Simulation summary

## CaFe2O4-type SrY₂O₄, F_O, 4c site (0.49, 0.25, 0.28)
r²SCAN with HSE06 band edges results
remark: further charges may be stable
unpaired electrons (charge +1): 0.00
unpaired electrons (charge 0): 1